Simulation summary

Hg24Cd7CoSe32 (Cm) / r2SCAN+rVV10 / shear modulus: 12 GPa / Young's modulus: 35 GPa
As5BrSr8 (I-4, No. 82) / r2SCAN+rVV10 / formation energy: -1.5 eV/atom
BaZnF4 (Cmc21) / HSE06 / formation energy: -3.3 eV/atom
MoTa2W4 (R-3m, No. 166), isolated Cu impurity / r²SCAN / heat of solution of Cu: 1.70 eV / heat of solution of Cu at saturation: 1.70 eV / change of volume by one atom of Cu: -2.0 Å³ / excess of the heat at saturation over that from the element: 0.00 eV
ordered Mg0.25Zn0.75O (Pmn21, No. 31) / r²SCAN / bulk modulus: 144 GPa
K6Se4Zn (P63mc, No. 186) / r2SCAN+rVV10 / density: 2.95 g/cm³ / energy above competing phases: -20 meV/atom / cohesive energy: 2.92 eV/atom
MgInF5 (C2/c) / HSE06 / computed least direct gap: 7.07 eV
MnFe4Ga (P-1) / r²SCAN / magnetic moment: 2.3 μB/atom